- interstitial O near the SiO2/Si(001) interface, 0.4 Å from interface 1 into the Si, q = +2: bonded to 2 Si, q = -2: bonded to 2 Si: HSE06 (remark: one site in one model; one charge is only metastable; includes a wider rearrangement of the stack; the defect moves or rebonds away from this site; its depth differs with its charge; this method missed its lab check) transition level above valence band of amorphous SiO2 (+2/0) 2.26 eV, transition level below conduction band of amorphous SiO2 (+2/0) 5.21 eV, transition level above valence band of Si (+1/0) -2.58 eV, transition level below conduction band of Si (+1/0) 3.71 eV, transition level above valence band of amorphous SiO2 (+1/0) 1.02 eV, transition level below conduction band of amorphous SiO2 (+1/0) 6.46 eV